DFT results

crystal & case & method & remark & calculated band gap [eV] \\
\hline
polar orthorhombic (Pca21) HfO2 & clamped to the polar phase's (101) plane at +1% biaxial strain, in its own lowest orientation & LDA & not checked against measurements & 4.33 \\
antiparallel bilayer of H-WTe2 on H-MoTe2 in AbA CbC stacking & sites lettered from the bottom, anions in capitals, strained to a common lattice & LDA & not checked against measurements & 1.03 \\